DFT results

a dielectric-dependent hybrid+SOC gives the BaTiO₃/PbTiO₃ heterojunction grown on BaTiO₃(001) (remark: this method failed a lab check: barrier for electrons) a conduction band step from the first layer to the second layer of 0.078 eV. r2SCAN+rVV10 with HSE06 band edges predicts that hexagonal CdSe(112̄0) grown on tetragonal Ca₂ZnN₂(001) has a valence band step from the substrate to the film of -1.10 eV and a conduction band step from the substrate to the film of -1.24 eV. r2SCAN with HSE06 band edges predicts that Os on top of 6H-SiC(0001) (remark: this method failed its lab check) has an n-type SBH of 1.86 eV and a p-type SBH of 1.05 eV. r2SCAN with HSE06 band edges predicts that crystalline MoTiN2 on amorphous ZrO2 with 7 O/nm² between them (remark: a learned potential made the glass; doubtful) has a p-type SBH of 2.627 eV.